Calculated properties

Calculations on the reaction O-H* + Ru(tmm)(CO)3 → O-Ru(CO)3(tmm·H)* (Ru(tmm)(CO)3 = tricarbonyl(trimethylenemethane)ruthenium) on a-Si2N2O with mixed termination (1.7 NH2 + 3.4 OH + 3.4 NH per nm²) (slab cell with a surface area of 1.18 nm²) with ωB97M-V//r²SCAN+rVV10 (remark: not checked against measurements; its edge-sharing tetrahedra may be unusually reactive; one patch of a glass that a learned potential made; the slab has a lower form) yield a ΔE, separated reactants → adsorbed products of -0.61 eV. With r²SCAN+rVV10//rev-vdW-DF2, we obtain for the elementary step CHCCHCO* + * → CHCCHC* + O* on Rh(111) (remark: not checked against measurements; the slab's lower magnetic state isn't used) a Δ_rE for separately adsorbed species of 0.03 eV. With optB88-vdW//r²SCAN+rVV10, we obtain for the reaction WF6 → WF5* + F* at a full inhibitor layer of acetic acid (bound by AcOH + OH* → C2H3O2* + H2O; 5.4 per nm²), less one molecule per cell, on amorphous Al2O3 with 7.2 OH per nm² (1.11 nm² cell) (remark: not checked against measurements; a product has no bond to the surface, and might desorb; a surface atom is drawn up, over an unknown barrier; one patch of a glass that a learned potential made; the reference layer relaxed to a lower form; the slab has a lower form) a ΔE, separated reactants → adsorbed products of -0.12 eV. With optB88-vdW//rev-vdW-DF2, we obtain for Si2H6* → SiH3SiH2* + H* on Mo(110) precovered with 1.7 (CH3)3CN/nm² (lateral cell area: 1.75 nm²) (remark: not checked against measurements; an adsorbed state may be short-lived; only a state on top of the layer, and a chemisorbed one may have been missed; it may split as it lands) a Δ_rE for separately adsorbed species of -2.71 eV. Calculations on the reaction O-ZrCl3* + H2O → O-ZrCl2(OH)* + HCl (co-reactant's ligand exchange; following O-H* + ZrCl4 → O-ZrCl3* + HCl; the grafted Zr is bonded to one O and one OH of the surface) on OH-covered a-InGaZnO4 with 6.9 OH nm⁻² (lateral cell area of 1.16 nm²) with RPBE//r²SCAN+rVV10 (remark: not checked against measurements; one patch of a glass that a learned potential made; other bonds change too; the reference surface relaxed to a lower form) yield an E_rxn (separated products vs. separated reactants) of 0.29 eV, an E(adsorbed products) − E(separated reactants), before desorption of 0.20 eV and an energy of desorption of the gaseous product of 0.09 eV. Calculations on the surface step Ir(CF3C(O)CC(CF3)O)(CO)2* → Ir(CO)2* + CF3C(O)CC(CF3)O* on the Ir(111) surface with RPBE//rev-vdW-DF2 (remark: this method puts whole depositions too far uphill) yield a Δ_rE for separately adsorbed species of -0.37 eV. Calculations on the surface reaction CH3NH2_ads → CH3NH_ads + H_ads on Al3Sc(111), Al/Sc termination with optB88-vdW//rev-vdW-DF2 (remark: not checked against measurements) yield a Δ_rE for separately adsorbed species of -0.37 eV. With RPBE//rev-vdW-DF2, we obtain for the CHCHCHCHC* + O* → CHCCHCHC* + OH* step on the (111) surface of Ni (remark: not checked against measurements) a Δ_rE for separately adsorbed species of -0.11 eV. Calculations on the reaction Al(dmap)Cl2* → AlCl2* + dmap* on Al-terminated θ-CuAl2(001) (dmap: 1-dimethylamino-2-propoxide) with RPBE//rev-vdW-DF2 (remark: this method puts whole depositions too far uphill) yield a Δ_rE for separately adsorbed species of 0.23 eV. Calculations on the reaction Si-O + HF → Si-F + H-O of one molecule with one Si-O bond in hydrogen-free a-SiOC containing 9 at.% carbon (Si42C10O64 cell) (3-bond average, typical sites) with r²SCAN on r²SCAN+rVV10 geometries (remark: the same calculation in r2SCAN+rVV10 missed its lab check on reaction energies; the glass is a bond-switching model; at some sites the attacked bond doesn't fully break) yield a ΔE_r with respect to the isolated gas molecule and the empty glass host (exothermic if < 0) of 0.41 eV. Calculations on the CHCHCHCHC* + O* → CCHCHCHC* + OH* step on the (10-15) surface of Ru with r²SCAN+rVV10//rev-vdW-DF2 (remark: not checked against measurements) yield a Δ_rE for separately adsorbed species of -0.33 eV. Calculations on the etch step (*Ge)2GeF2 + H(g) → (*Ge)GeHF2 + *Ge• (H• breaking the Ge-Ge back bond; once the site has reacted with 1 F2) on (100)-(2×1) Si0.5Ge0.5 with one F on each dimer atom (A = 1.22 nm² per surface cell) with RPBE//r²SCAN+rVV10 (remark: not checked against measurements; its electronic state is in doubt; one random arrangement of the alloy) yield a reaction energy referenced to the separated reactants of -1.33 eV.